Simulation summary

Calculations on Ba4Al6O13 (I-43m) with r2SCAN meta-GGA yield a formation energy of -3.3 eV atom⁻¹.
With r2SCAN+rVV10, we obtain for triclinic MnVW₄Se₁₂ (#1) a formation energy of -0.6 eV atom⁻¹.
Calculations on LuNi3Rh3As4 (P-6m2) with r2SCAN meta-GGA yield a formation energy of -0.6 eV atom⁻¹.
Calculations on fluorite-type CoSi2 (Fm-3m) with r2SCAN meta-GGA yield a formation energy of -0.4 eV atom⁻¹. Experiment gives it a formation enthalpy of -0.36 eV/atom.
With r2SCAN+rVV10, we obtain for rhombohedral CsRh₄Ge₃ (#166) a formation energy of -0.3 eV atom⁻¹.
Calculations on CuAu6Ga2 (P-62m) with r2SCAN meta-GGA yield a formation energy of -0.1 eV atom⁻¹.
With r2SCAN meta-GGA, we obtain for rhombohedral Ag₂BeGa₂O₅ (#160) a formation energy of -1.7 eV atom⁻¹.
With r2SCAN meta-GGA, we obtain for trigonal LaAl₂Ge₂ (#164) a formation energy of -0.6 eV atom⁻¹.
With r2SCAN+rVV10, we obtain for ZnGaIO6 (P312) a formation energy of -1.1 eV atom⁻¹.
With r2SCAN meta-GGA, we obtain for Sc2ZrCo (Pnma) a formation energy of -0.1 eV atom⁻¹.
Calculations on cubic MnAs₂ (#205) with r2SCAN meta-GGA yield a formation energy of -0.3 eV atom⁻¹.
With r2SCAN+rVV10, we obtain for Ba2SiS4 (P21/m) a formation energy of -1.9 eV atom⁻¹.
Calculations on cubic CaCu₃₁ (#221) (nonmagnetic calculation) with r2SCAN meta-GGA yield a formation energy of 0.0 eV atom⁻¹.
Calculations on orthorhombic BiAs (#62) with r2SCAN+rVV10 yield a formation energy of 0.0 eV atom⁻¹.
With r2SCAN meta-GGA, we obtain for CuCd2ZnS4 (I-42m) a formation energy of -0.6 eV atom⁻¹.
With r2SCAN+rVV10, we obtain for monoclinic Tl₃ScIn₂Se₆ (#12) a formation energy of -0.9 eV atom⁻¹.